Calculated properties

- ZnInGaO4 (indium gallium zinc oxide) (R3m, No. 160), scandium-for-indium substitution (Sc_In), ordered cell, neutral defect density 1e20 cm⁻³: PBEsol (partly with r2SCAN force constants) + T-matrix and Boltzmann transport (remark: the same calculation in r2SCAN missed its lab check; the real, disordered material conducts heat much less well) average phonon-defect scattering rate at 0.5 THz due to force-constant changes only 0.00020 ns⁻¹, average phonon-defect scattering rate at 1 THz due to force-constant changes only 0.0037 ns⁻¹, average phonon-defect scattering rate at 1.5 THz due to force-constant changes only 0.031 ns⁻¹, average phonon-defect scattering rate at 2 THz due to force-constant changes only 6.1 ns⁻¹, average phonon-defect scattering rate at 3 THz due to force-constant changes only 6.5 ns⁻¹, average phonon-defect scattering rate at 4 THz due to force-constant changes only 13 ns⁻¹
- GaN (gallium(III) nitride), fluorine in an interstitial position (F_i), 1×10²⁰ cm⁻³ of defects in the -1 charge state, neglecting phonon-carrier scattering: r2SCAN + T-matrix and Boltzmann transport (remark: this method missed its lab check on dopants that give free carriers; the defect's scattering is probably a little low) average phonon-defect scattering rate at 1 THz due to force-constant changes only 0.056 ns⁻¹, average phonon-defect scattering rate at 1.5 THz due to force-constant changes only 0.27 ns⁻¹, average phonon-defect scattering rate at 2 THz due to force-constant changes only 0.81 ns⁻¹, average phonon-defect scattering rate at 3 THz due to force-constant changes only 3.7 ns⁻¹, average phonon-defect scattering rate at 4 THz due to force-constant changes only 13 ns⁻¹, average phonon-defect scattering rate at 6 THz due to force-constant changes only 30 ns⁻¹
- diamond cubic Si (Fd-3m), interstitial Cu, charge +1, no free-carrier scattering, 1e20 defects/cm³: r2SCAN + T-matrix and Boltzmann transport (remark: this method missed its lab check on dopants that give free carriers; rough, as an atom is too loosely held to be harmonic) average phonon-defect scattering rate at 1 THz due to force-constant changes only 0.021 ns⁻¹, average phonon-defect scattering rate at 1.5 THz due to force-constant changes only 0.12 ns⁻¹, average phonon-defect scattering rate at 2 THz due to force-constant changes only 0.54 ns⁻¹, average phonon-defect scattering rate at 3 THz due to force-constant changes only 21 ns⁻¹, average phonon-defect scattering rate at 4 THz due to force-constant changes only 78 ns⁻¹, average phonon-defect scattering rate at 6 THz due to force-constant changes only 23 ns⁻¹
- AlN (aluminum nitride), phosphorus-for-aluminum substitution (P_Al), defect charge -2, P in a relaxed off-site position, scattering by free carriers excluded, 1e20 defects per cm³: PBEsol (partly with r2SCAN force constants) + T-matrix and Boltzmann transport (remark: the same calculation in r2SCAN missed its lab check on dopants that give free carriers; the defect's scattering is probably a little low) average phonon-defect scattering rate at 2 THz due to force-constant changes only 18 ns⁻¹, average phonon-defect scattering rate at 3 THz due to force-constant changes only 270 ns⁻¹, average phonon-defect scattering rate at 4 THz due to force-constant changes only 66 ns⁻¹, average phonon-defect scattering rate at 6 THz due to force-constant changes only 190 ns⁻¹, average phonon-defect scattering rate at 8 THz due to force-constant changes only 200 ns⁻¹, average phonon-defect scattering rate at 12 THz due to force-constant changes only 160 ns⁻¹
- corundum (aluminium oxide), niobium-for-aluminum substitution (Nb_Al), defect conc. 1E20/cm3, q = -1, 3 unpaired e⁻, excl. free-carrier scattering: PBEsol (partly with r2SCAN force constants) + T-matrix and Boltzmann transport (remark: the same calculation in r2SCAN missed its lab check on dopants that give free carriers; the defect's scattering is probably a little low; leaves out scattering by the defect's spin or reorientation) average phonon-defect scattering rate at 2 THz due to force-constant changes only 1.1 ns⁻¹, average phonon-defect scattering rate at 3 THz due to force-constant changes only 6.0 ns⁻¹, average phonon-defect scattering rate at 4 THz due to force-constant changes only 22 ns⁻¹, average phonon-defect scattering rate at 6 THz due to force-constant changes only 110 ns⁻¹, average phonon-defect scattering rate at 8 THz due to force-constant changes only 110 ns⁻¹, average phonon-defect scattering rate at 12 THz due to force-constant changes only 150 ns⁻¹
- 4H-silicon carbide, zinc-for-carbon substitution (Zn_C), 4H, C(h) site, neutral charge state, 2 unpaired electrons, defect concentration 1×10²⁰ cm⁻³: HSE06 (partly with r2SCAN force constants) + T-matrix and Boltzmann transport (remark: the same calculation in r2SCAN missed its lab check; leaves out scattering by the defect's spin or reorientation; from a small supercell, whose images affect the defect strongly) average phonon-defect scattering rate at 2 THz due to force-constant changes only 1.2 ns⁻¹, average phonon-defect scattering rate at 3 THz due to force-constant changes only 7.3 ns⁻¹, average phonon-defect scattering rate at 4 THz due to force-constant changes only 35 ns⁻¹, average phonon-defect scattering rate at 6 THz due to force-constant changes only 350 ns⁻¹, average phonon-defect scattering rate at 8 THz due to force-constant changes only 220 ns⁻¹, average phonon-defect scattering rate at 12 THz due to force-constant changes only 140 ns⁻¹
- BN (F-43m), interstitial Zn, charge +2, no free-carrier scattering, 1e20 defects/cm³: HSE06 (partly with r2SCAN force constants) + T-matrix and Boltzmann transport (remark: the same calculation in r2SCAN missed its lab check on dopants that give free carriers; the defect's scattering is probably a little low; from a small supercell, whose images affect the defect strongly) average phonon-defect scattering rate at 3 THz due to force-constant changes only 0.26 ns⁻¹, average phonon-defect scattering rate at 4 THz due to force-constant changes only 0.83 ns⁻¹, average phonon-defect scattering rate at 6 THz due to force-constant changes only 4.5 ns⁻¹, average phonon-defect scattering rate at 8 THz due to force-constant changes only 17 ns⁻¹, average phonon-defect scattering rate at 12 THz due to force-constant changes only 140 ns⁻¹, average phonon-defect scattering rate at 16 THz due to force-constant changes only 200 ns⁻¹
- cubic boron arsenide (F-43m, No. 216), copper in an interstitial position (Cu_i), 1×10²⁰ cm⁻³ of defects in the +1 charge state, neglecting phonon-carrier scattering: HSE06 (partly with r2SCAN force constants) + T-matrix and Boltzmann transport (remark: the same calculation in r2SCAN missed its lab check on dopants that give free carriers) average phonon-defect scattering rate at 1.5 THz due to force-constant changes only 0.087 ns⁻¹, average phonon-defect scattering rate at 2 THz due to force-constant changes only 0.30 ns⁻¹, average phonon-defect scattering rate at 3 THz due to force-constant changes only 2.1 ns⁻¹, average phonon-defect scattering rate at 4 THz due to force-constant changes only 13 ns⁻¹, average phonon-defect scattering rate at 6 THz due to force-constant changes only 45 ns⁻¹, average phonon-defect scattering rate at 8 THz due to force-constant changes only 67 ns⁻¹
- ZnO (zinc(II) oxide), arsenic-for-zinc substitution (As_Zn), 1×10²⁰ cm⁻³ of defects in the +3 charge state, neglecting phonon-carrier scattering: HSE06 (partly with r2SCAN force constants) + T-matrix and Boltzmann transport (remark: the same calculation in r2SCAN missed its lab check on dopants that give free carriers; the defect's scattering is probably a little low) average phonon-defect scattering rate at 1.5 THz due to force-constant changes only 6.4 ns⁻¹, average phonon-defect scattering rate at 2 THz due to force-constant changes only 59 ns⁻¹, average phonon-defect scattering rate at 3 THz due to force-constant changes only 130 ns⁻¹, average phonon-defect scattering rate at 4 THz due to force-constant changes only 120 ns⁻¹
- C (carbon) (Fd-3m, No. 227), arsenic on a lattice site (As_C), 1×10²⁰ cm⁻³ of defects in the +1 charge state, neglecting phonon-carrier scattering: HSE06 (partly with r2SCAN force constants) + T-matrix and Boltzmann transport (remark: the same calculation in r2SCAN missed its lab check on dopants that give free carriers; from a small supercell, whose images affect the defect strongly) average phonon-defect scattering rate at 4 THz due to force-constant changes only 0.050 ns⁻¹, average phonon-defect scattering rate at 6 THz due to force-constant changes only 0.27 ns⁻¹, average phonon-defect scattering rate at 8 THz due to force-constant changes only 0.94 ns⁻¹, average phonon-defect scattering rate at 12 THz due to force-constant changes only 6.3 ns⁻¹, average phonon-defect scattering rate at 16 THz due to force-constant changes only 45 ns⁻¹, average phonon-defect scattering rate at 24 THz due to force-constant changes only 62 ns⁻¹
- beta-silicon nitride, oxygen-for-nitrogen substitution (O_N), N 2c site on the threefold axis, -1 charge state, free-carrier scattering neglected, defect concentration 1 × 10²⁰ cm⁻³: HSE06 (partly with r2SCAN force constants) + T-matrix and Boltzmann transport (remark: the same calculation in r2SCAN missed its lab check on dopants that give free carriers; the defect's scattering is probably a little low; this method makes the pure crystal's conductivity far too high) average phonon-defect scattering rate at 2 THz due to force-constant changes only 0.45 ns⁻¹, average phonon-defect scattering rate at 3 THz due to force-constant changes only 6.4 ns⁻¹, average phonon-defect scattering rate at 4 THz due to force-constant changes only 8.3 ns⁻¹, average phonon-defect scattering rate at 6 THz due to force-constant changes only 130 ns⁻¹, average phonon-defect scattering rate at 8 THz due to force-constant changes only 130 ns⁻¹, average phonon-defect scattering rate at 12 THz due to force-constant changes only 140 ns⁻¹
- corundum-type gallia, arsenic-for-gallium substitution (As_Ga), 1×10²⁰ cm⁻³ of defects in the +2 charge state, neglecting phonon-carrier scattering: HSE06 (partly with r2SCAN force constants) + T-matrix and Boltzmann transport (remark: the same calculation in r2SCAN missed its lab check on dopants that give free carriers; the defect's scattering is probably a little low) average phonon-defect scattering rate at 1.5 THz due to force-constant changes only 0.66 ns⁻¹, average phonon-defect scattering rate at 2 THz due to force-constant changes only 2.8 ns⁻¹, average phonon-defect scattering rate at 3 THz due to force-constant changes only 31 ns⁻¹, average phonon-defect scattering rate at 4 THz due to force-constant changes only 62 ns⁻¹, average phonon-defect scattering rate at 6 THz due to force-constant changes only 51 ns⁻¹, average phonon-defect scattering rate at 8 THz due to force-constant changes only 88 ns⁻¹
- GaSb (gallium antimonide), silicon-for-gallium substitution (Si_Ga), 1×10²⁰ cm⁻³ of defects in the +1 charge state, neglecting phonon-carrier scattering: r2SCAN + T-matrix and Boltzmann transport (remark: this method missed its lab check on dopants that give free carriers; the defect's scattering is probably a little low) average phonon-defect scattering rate at 0.5 THz due to force-constant changes only 0.0034 ns⁻¹, average phonon-defect scattering rate at 1 THz due to force-constant changes only 0.081 ns⁻¹, average phonon-defect scattering rate at 1.5 THz due to force-constant changes only 3.2 ns⁻¹, average phonon-defect scattering rate at 2 THz due to force-constant changes only 14 ns⁻¹, average phonon-defect scattering rate at 3 THz due to force-constant changes only 0.84 ns⁻¹
- zinc-blende GaAs (F-43m), I on As's site, charge +2, no free-carrier scattering, 1e20 defects/cm³: r2SCAN + T-matrix and Boltzmann transport (remark: this method missed its lab check on dopants that give free carriers; the defect's scattering is probably a little low) average phonon-defect scattering rate at 0.5 THz due to force-constant changes only 0.041 ns⁻¹, average phonon-defect scattering rate at 1 THz due to force-constant changes only 0.85 ns⁻¹, average phonon-defect scattering rate at 1.5 THz due to force-constant changes only 9.3 ns⁻¹, average phonon-defect scattering rate at 2 THz due to force-constant changes only 45 ns⁻¹, average phonon-defect scattering rate at 3 THz due to force-constant changes only 32 ns⁻¹, average phonon-defect scattering rate at 4 THz due to force-constant changes only 160 ns⁻¹
- Ge (germanium), arsenic in an interstitial position (As_i), 1×10²⁰ cm⁻³ of defects in the -1 charge state, neglecting phonon-carrier scattering: r2SCAN + T-matrix and Boltzmann transport (remark: this method missed its lab check on dopants that give free carriers; rough, as an atom is too loosely held to be harmonic) average phonon-defect scattering rate at 0.5 THz due to force-constant changes only 0.11 ns⁻¹, average phonon-defect scattering rate at 1 THz due to force-constant changes only 4.4 ns⁻¹, average phonon-defect scattering rate at 1.5 THz due to force-constant changes only 23 ns⁻¹, average phonon-defect scattering rate at 2 THz due to force-constant changes only 94 ns⁻¹, average phonon-defect scattering rate at 3 THz due to force-constant changes only 87 ns⁻¹, average phonon-defect scattering rate at 4 THz due to force-constant changes only 45 ns⁻¹
- MgO (magnesia), gadolinium-for-magnesium substitution (Gd_Mg), 1×10²⁰ cm⁻³ of defects in the +1 charge state, neglecting phonon-carrier scattering: r2SCAN + T-matrix and Boltzmann transport (remark: this method missed its lab check on dopants that give free carriers; the defect's scattering is probably a little low) average phonon-defect scattering rate at 2 THz due to force-constant changes only 0.13 ns⁻¹, average phonon-defect scattering rate at 3 THz due to force-constant changes only 0.82 ns⁻¹, average phonon-defect scattering rate at 4 THz due to force-constant changes only 3.4 ns⁻¹, average phonon-defect scattering rate at 6 THz due to force-constant changes only 26 ns⁻¹, average phonon-defect scattering rate at 8 THz due to force-constant changes only 110 ns⁻¹, average phonon-defect scattering rate at 12 THz due to force-constant changes only 190 ns⁻¹
- zinc-blende Ge0.5Si0.5 (F-43m, No. 216), calcium-for-silicon substitution (Ca_Si), ordered configuration, 1×10²⁰ cm⁻³ neutral defects, Ca displaced from the lattice site on relaxation: r2SCAN + T-matrix and Boltzmann transport (remark: this method missed its lab check; rough, as its electronic state depends on the k-points; the real, disordered material conducts heat much less well; rough, as an atom is too loosely held to be harmonic; sensitive to a small gap between the defect's levels) average phonon-defect scattering rate at 0.5 THz due to force-constant changes only 0.097 ns⁻¹, average phonon-defect scattering rate at 1 THz due to force-constant changes only 3.3 ns⁻¹, average phonon-defect scattering rate at 1.5 THz due to force-constant changes only 13 ns⁻¹, average phonon-defect scattering rate at 2 THz due to force-constant changes only 140 ns⁻¹, average phonon-defect scattering rate at 3 THz due to force-constant changes only 140 ns⁻¹, average phonon-defect scattering rate at 4 THz due to force-constant changes only 120 ns⁻¹
- bixbyite indium sesquioxide, vanadium-for-indium substitution, 1 × 10²⁰ cm⁻³ defects in the +2 charge state on C2 indium sites, excluding phonon scattering by free carriers: r2SCAN + T-matrix and Boltzmann transport (remark: this method missed its lab check on dopants that give free carriers; the defect's scattering is probably a little low) average phonon-defect scattering rate at 0.5 THz due to force-constant changes only 0.051 ns⁻¹, average phonon-defect scattering rate at 1 THz due to force-constant changes only 0.78 ns⁻¹, average phonon-defect scattering rate at 1.5 THz due to force-constant changes only 4.2 ns⁻¹, average phonon-defect scattering rate at 2 THz due to force-constant changes only 16 ns⁻¹, average phonon-defect scattering rate at 3 THz due to force-constant changes only 97 ns⁻¹, average phonon-defect scattering rate at 4 THz due to force-constant changes only 99 ns⁻¹
- zinc-blende AlP (F-43m), Sn on Al's site, charge +1, no free-carrier scattering, 1e20 defects/cm³: HSE06 (partly with r2SCAN force constants) + T-matrix and Boltzmann transport (remark: the same calculation in r2SCAN missed its lab check on dopants that give free carriers; the defect's scattering is probably a little low) average phonon-defect scattering rate at 1 THz due to force-constant changes only 0.0057 ns⁻¹, average phonon-defect scattering rate at 1.5 THz due to force-constant changes only 0.044 ns⁻¹, average phonon-defect scattering rate at 2 THz due to force-constant changes only 0.18 ns⁻¹, average phonon-defect scattering rate at 3 THz due to force-constant changes only 1.3 ns⁻¹, average phonon-defect scattering rate at 4 THz due to force-constant changes only 8.8 ns⁻¹, average phonon-defect scattering rate at 6 THz due to force-constant changes only 4.2 ns⁻¹
- monoclinic hafnium dioxide (P21/c, No. 14), sulfur-for-oxygen substitution (S_O), neutral defect at a three-coordinate O site, S displaced from the site on relaxation, 1×10²⁰ defects per cm³: HSE06 (partly with r2SCAN force constants) + T-matrix and Boltzmann transport (remark: the same calculation in r2SCAN missed its lab check; the host's anharmonic force constants fit less well than usual) average phonon-defect scattering rate at 1.5 THz due to force-constant changes only 2.2 ns⁻¹, average phonon-defect scattering rate at 2 THz due to force-constant changes only 9.3 ns⁻¹, average phonon-defect scattering rate at 3 THz due to force-constant changes only 53 ns⁻¹, average phonon-defect scattering rate at 4 THz due to force-constant changes only 65 ns⁻¹, average phonon-defect scattering rate at 6 THz due to force-constant changes only 110 ns⁻¹, average phonon-defect scattering rate at 8 THz due to force-constant changes only 120 ns⁻¹